Calculated properties

model 2 of the a-HfO$_2$/a-SiO$_2$ interface with a nearby oxygen vacancy, 2.6 Å into the amorphous HfO2 from interface 1, total charge 0, reaction: the O vacancy + H2 → 2 H on its cations / HISS (remark: one path at one site in one model; the products have a lower arrangement; not checked against measurements) / reverse reaction barrier: 2.60 eV / ΔE = E$_{final}$ − E$_{initial}$: -1.94 eV
O monovacancy close to the am-SiO$_2$/beta-Ga$_2$O$_3$($\bar{2}$01) heterointerface, 5.1 Å into the amorphous SiO2 from interface 1, total charge 0, reaction: Si-Si + H2O → Si-OH + H-Si / RPBE (remark: one path at one site in one model; an end point may not be fully relaxed; the path dips below its end; not checked against measurements) / reverse reaction barrier: 2.07 eV / ΔE = E$_{final}$ − E$_{initial}$: -1.16 eV
a Si dangling bond (backed by three Si) near the interface of HfSiO4 on Si(001), 0.5 Å into the Si from interface 2, the lower (001) face of Si against HfSiO4, total charge 0, reaction: Si• + H2O → Si-OH + H / r2SCAN (remark: one path at one site in one model; the released atom ends up bonded, not free; an end point may not be fully relaxed; more than one step, with one saddle converged; the path dips below its end; not checked against measurements) / reverse reaction barrier: 1.10 eV
amorphous Si$_2$N$_2$O terminated with 1.7 NH$_2$, 3.4 OH and 3.4 NH groups per nm², etch step (*NH)(*O)SiF2 + HF(g) + HF(g) → (*NH)SiF3 + *OH + HF(g) (HF breaking the Si-O back bond, with a second HF as the proton's relay; once the site has reacted with 1 HF), reacting Si with initial Si–F 1.58, 1.60 Å, Si–O 1.62 Å and Si–N 1.68 Å, 1.62 Å bond cleaved, 1.18 nm² supercell / HSE06-D3(BJ)//r2SCAN+rVV10 (remark: r2SCAN+rVV10 missed its lab check on barriers; a higher saddle may lie on the way; its edge-sharing tetrahedra may be unusually reactive; one patch of a glass that a learned potential made; one site of one small amorphous model; the saddle covers only a later part of the step; the saddle covers only part of the step; the surface is metastable, as it has a lower form) / reverse barrier from the adsorbed products: 1.34 eV
adsorbate-free bixbyite In$_2$O$_3$(111), etch step *OH + *OH → *O + H2O(g) (H2O forming from OH and a neighbouring OH; once the site has reacted with 2 HCl), cell area 1.78 nm² / r2SCAN+rVV10 (remark: not checked against measurements; the initial surface may have a lower form; the product is barely a minimum) / reverse barrier from the adsorbed products: 0.01 eV
otherwise H-covered Ge(001)-2×1, reaction BCl2* + H* → BCl* + HCl(g) (elimination from an adsorbed fragment; the group's Cl leaves with the other site's H, and its B atom bonds to that site) at the two atoms of one dimer (Ge-BCl2 and Ge-H), 2.56 nm² cell / rev-vdW-DF2//r2SCAN+rVV10 (remark: not checked against measurements; other bonds change too) / reverse barrier from the adsorbed products: 0.38 eV
NH$_2$/NH-terminated β-Si$_3$N$_4$(0001) (6.0 and 6.0 nm⁻², respectively), etch step (*N)2(*NH)Si(NH2) + HF(g) → (*N)(*NH)SiF(NH2) + *NH (HF breaking the Si-N back bond (to *N), with a neighbouring group of the surface as the proton's relay), 1.50 nm² supercell / HSE06-D3(BJ)//r2SCAN+rVV10 (remark: r2SCAN+rVV10 missed its lab check on barriers) / activation energy of the reverse reaction: 1.41 eV
pristine GaP(110), etch step *PH2 + *PH → *P + PH3(g) (PH3 forming from PH2 and a neighbouring PH; once the site has reacted with 3 HCl), cell area 1.25 nm² / RPBE//r2SCAN+rVV10 (remark: not checked against measurements; the initial surface may have a lower form; the product's form varies between like surfaces) / reverse barrier from the adsorbed products: 0.57 eV
Si$_{0.5}$Ge$_{0.5}$(100)-(2×1) with its dimer atoms each bearing one Cl, etch step (*Ge)SiCl3 + Cl(g) → *Ge• + SiCl4(g) (Cl• breaking the last Si-Ge back bond, from the Si side; once the site has reacted with 2 Cl2), at a site where one Si atom starts bonded to Cl at 2.07, Cl at 2.07, Cl at 2.09, Cl at 2.68, Ge at 2.55 Å, 1.22 nm² cell / r2SCAN+rVV10 (remark: this method missed its lab check on barriers; includes the strain of a crowded layer; one random arrangement of the alloy; other bonds change too; semilocal DFT tends to lower or remove radicals' barriers) / reverse barrier from the adsorbed products: 4.67 eV
interface-adjacent O vacancy for o-Hf$_{0.5}$Zr$_{0.5}$O$_2$(100) on a-Al$_2$O$_3$, 5.9 Å into the orthorhombic Hf0.5Zr0.5O2 from interface 1, total charge 0, reaction: among the atoms of the O vacancy + H2, a step that breaks Zr-H and Hf-H and forms Hf-H / RPBE (remark: one path at one site in one model; a more direct path may be much lower; a doubtful saddle; no saddle lies above both ends; not checked against measurements) / reverse reaction barrier: 0.81 eV
α-cristobalite SiO$_2$(101) with 4.9 single Si-OH groups per nm², etch step (*NH)3SiF + HF(g) + HF(g) → (*NH)2SiF2 + *NH2 + HF(g) (HF breaking the Si-N back bond, with a second HF as the proton's relay; NH in place of three of the site's O neighbours), 1.63 nm² supercell / rev-vdW-DF2//r2SCAN+rVV10 (remark: r2SCAN+rVV10 missed its lab check on barriers; a higher saddle may lie on the way; the saddle covers only a later part of the step; the saddle covers only part of the step) / reverse barrier from the adsorbed products: 0.28 eV
H-terminated Si(111) (one H per surface Si atom), etch step (*Si)SiBr3 + HBr(g) → *SiH + SiBr4(g) (HBr breaking the last Si-Si back bond; once the site has reacted with 2 HBr), cell area 1.15 nm² / HSE06-D3(BJ)//r2SCAN+rVV10 (remark: r2SCAN+rVV10 missed its lab check on barriers; may include the relief of strain in an etched pit) / reverse barrier from the adsorbed products: 2.80 eV